Calculated properties

We ran DFT-r2SCAN on rhombohedral Sn₄AuNi₂ in R3̄m and found that its bare intraband plasma frequency ħω_p is 5.81 eV, its minimum unscreened plasma energy over polarizations is 4.21 eV, its lowest volume plasmon energy Ep is 14.59 eV, its −ε1/ε2 at 633 nm is 0.09, its total solar absorptance of an opaque surface is 35 % and its daylight transmittance of a 10 nm film is 16 %.
When monoclinic CuS₃O₉ in Cc is calculated with r2SCAN shifted to the HSE06 gap, the optical absorption edge at 1 μm⁻¹ (direct transitions only) is 3.95 eV, the theoretical E_onset − Eg is 0.02 eV, the optical absorption edge at 10 μm⁻¹ (direct transitions only) is 4.33 eV, the α at 589 nm (direct transitions only) is 0.00 per μm and the ideal solar conversion efficiency of a 0.5 micron thick PV cell without phonon-assisted absorption is 0.0 %.
We ran DFT-r2SCAN on monoclinic CrMo₃V₆ in P2₁/m and found that its plasma frequency ωp is 4.01 eV, its Fermi velocity vF (rms) is 3.06 ×10⁵ m/s, its interconnect figure of merit ρλ is 10.7 ×10⁻¹⁶ Ω m², its smallest intraband plasma frequency is 3.92 eV, its max. plasma freq. is 4.14 eV and its ρ0λ along the best axis is 9.85 ×10⁻¹⁶ Ω m².
We ran r2SCAN+rVV10 shifted to the HSE06 gap on monoclinic AsN₄S₄F₅ in P2₁/m and found that its n(589 nm) at 19° from c is 1.71, its real part of the refractive index for E ∥ b at 589 nm is 2.35 and its refractive index for 589 nm light polarised at an angle of 38° to the a-axis is 2.61.
We ran r2SCAN+rVV10 on trigonal GaSF in P3m1 and found that its elastic shear modulus is 21.2 GPa, its Young modulus is 54.0 GPa, its transverse contraction ratio is 0.27, its mass per unit volume is 3.51 g/cm³, its bulk modulus −V(∂P/∂V) is 34.1 GPa and its elastic anisotropy (universal index) is 1.7.
When tetragonal InCu₂Tb₂ in P4/mbm is calculated with DFT-r2SCAN, the electron occupation of the 5p subshell per indium atom is 2.5 and the barycentre of the filled part of the In 5p band referenced to the Fermi energy is -2.08 eV.
We ran DFT-r2SCAN on orthorhombic CuRh₂Ca₂Si₃ in Amm2 and found that its formation enthalpy is -0.82 eV per atom.
We ran DFT-r2SCAN on rhombohedral Cr₄LaSe₈ in R3̄m and found that its C11 is 97.8 GPa, its C12 is 39.6 GPa, its C13 is 28.5 GPa, its C33 is 61.9 GPa, its C44 is 22.3 GPa and its C14 is -10.0 GPa.
When tetragonal Zn₂MgY₂ in P4/mbm is calculated with DFT-r2SCAN, the Fermi-level density of states is 0.65 per eV per atom.
We ran DFT-r2SCAN on tetragonal In₂RuNi in P4/mmm and found that its bulk modulus K is 160 GPa.
When orthorhombic AlRhLa₂ in Amm2 is calculated with DFT-r2SCAN, the C44 is 30.9 GPa, the C55 is 10.6 GPa and the C66 is 14.3 GPa.
When VMo2NiP4 in P-3m1 is calculated with DFT-r2SCAN, the electron occupation of the 3d subshell per vanadium atom is 4.1, the barycentre of the filled part of the V 3d band referenced to the Fermi energy is -2.22 eV, the electron occupation of the 4d subshell per molybdenum atom is 5.4, the barycentre of the filled part of the Mo 4d band referenced to the Fermi energy is -3.41 eV, the electron occupation of the 3d subshell per nickel atom is 8.8 and the barycentre of the filled part of the Ni 3d band referenced to the Fermi energy is -3.04 eV.